intermetallic Mg3AlSn2 [Cmmm] was studied in DFT-r2SCAN, where its imaginary part of the dielectric constant due to interband transitions at 0.5 eV equals 43, its imaginary part of the dielectric constant due to interband transitions at 0.75 eV equals 30, its imaginary part of the dielectric constant due to interband transitions at 1 eV equals 39, its imaginary part of the dielectric constant due to interband transitions at 1.25 eV equals 35, its imaginary part of the dielectric constant due to interband transitions at 1.5 eV equals 20 and its imaginary part of the dielectric constant due to interband transitions at 2 eV equals 26.